Simulation summary

| Compound | Symmetry | System | Theory | Remark | Result |
|---|---|---|---|---|---|
| wurtzite AlN | P63mc | Ge on Al's site next to Sc on Al's site, charge 0, spin 1/2, about C1 symmetry, nucleus: Al with 4 N at 1.88 to 1.90 Å, 5.23 Å from the atom with the most spin | r²SCAN on HSE06 geometries | this charge is never the stable one | ²⁷Al quadrupolar coupling constant 1.78 MHz; Voronoi spin population of the atom 0.005 electrons |
| H loss from adsorbed cyclopentadienyl to give cyclo[CCHCHCHCH]* and H* on Rh(100) | - | - | harmonic transition-state theory on optB88-vdW//rev-vdW-DF2 | the same calculation in rev-vdW-DF2 missed its lab check on barriers | log10(k_1/s⁻¹), forward step, T = 200 °C -0.7; log10(k_1/s⁻¹), forward step, T = 300 °C 1.7; log10(k_1/s⁻¹), forward step, T = 400 °C 3.4; log10 of the reverse reaction rate per site in s⁻¹ at unit coverages and 300 °C 7.9 |
| AlOs | No. 221 | freestanding [111]-oriented nanowire, 0.81 nm in diameter,, 20-atom Al10Os10 repeat unit, axial transport at 300 K | RPBE on rescaled r²SCAN geometries | not checked against measurements; partly reconstructed from the ideal cut; functionals differ widely on its moments | G_ball (ΔE_F = -0.2 eV) 4.10 G₀; G_ball (ΔE_F = -0.1 eV) 4.63 G₀; G_ball (ΔE_F = +0.1 eV) 4.03 G₀; G_ball (ΔE_F = +0.2 eV) 3.65 G₀ |
| In-Ga-Zn oxide (amorphous, 2:3:1 metal atomic ratio) | - | Zn atom (bonded to 4 O at 1.95 to 1.99 Å), sample 5, generated by quenching, no defect introduced | r²SCAN | such values missed their lab check; a learned potential made the glass | ⁶⁷Zn quadrupolar coupling constant C_Q 20.3 MHz; quadrupole asymmetry parameter η 0.68 |
| monoclinic HfO2 | - | complex of carbon substituting for oxygen and strontium substituting for hafnium (C_O–Sr_Hf), charge -1, spin 1/2, on the O site with 3 Hf at a mean 2.08 Å, about C1 symmetry, nucleus: Hf with 7 O at 2.05 to 2.21 Å, 3.04 Å from the atom with the most spin | HSE06 | - | Voronoi spin population of the atom 0.009 electrons; d-projected spin magnetization within the atom's PAW sphere 0.007 electrons |
| In-Ga-Zn oxide (amorphous, 1:4:1 metal atomic ratio) | - | O atom (bonded to 3 Ga; 2.57 Å from the defect) at interstitial H (charge -1; as H on metal; nearest metals Ga at 1.6 Å, Ga at 1.8 Å, Zn at 2.8 Å, Ga at 3.1 Å and In at 3.2 Å) | HSE06 on r²SCAN geometries | such values missed their lab check; a learned potential made the glass; usually not the lowest form at this charge | C_Q(¹⁷O) 6.32 MHz |
| substitutional Al_Hf defect at the (010) 180° domain wall of Pca2_1 Hf0.5Zr0.5O2 | - | same tetragonal pattern either side, aligned polar layers, cations layer-ordered with planes alternating along c, biaxial strain of -1% across the polar axis, charge state -1, defect position (0, 0, 0) relative to the non-polar parent cell, one defect per 53 Å² of wall, wall stepping with oxygen held in its cation tetrahedron | HSE06 on r²SCAN+rVV10 geometries | not checked against measurements; the wall slides freely from some places; uncorrected for its images' field, which can attract the wall | ΔE_barrier for the DW to pass the defect, overall, easier direction 0.450 eV; overall energy barrier for the domain wall to pass the defect, harder direction 0.451 eV |
| α-Al2O3 | - | iron in an interstitial position (Fe_i), total spin moment of 2 μB in the +2 charge state and 3 μB in the +1 charge state, with a metastable structure in the +2 charge state | HSE06 | a lower electronic state was found | (+2/+1) charge transition level above the VBM 4.06 eV; (+2/+1) charge transition level below the CBM 4.05 eV |